Computed values

Ru/MgO(100) (single adatom, bare surface) was studied in rev-vdW-DF2 (remark: the same calculation in r2SCAN+rVV10 missed its lab check on metal adatoms), where its atomic adsorption energy with respect to the isolated atom (negative means binding) equals -1.437 eV.
The reaction HfCl4 → HfCl3* + Cl* at a full inhibitor layer of butanethiol (bound by BuSH + OH* → C4H9S* + H2O; 5.7 per nm²) on wurtzite-structure (B4) CoO(0001) with 5.7 bridging OH per nm², standing in for the native oxide of cobalt (1.40 nm² cell) was studied in optB88-vdW//r2SCAN+rVV10 (remark: not checked against measurements; a structure isn't fully relaxed; from a constrained structure, not a true saddle; this method nearly closes the oxide's gap), where its saddle-point energy relative to the isolated reactants equals 2.94 eV, its reaction barrier from the adsorbed state equals 3.37 eV and its TS energy on the inhibited surface relative to that on the uninhibited surface, each at its best site equals 5.50 eV.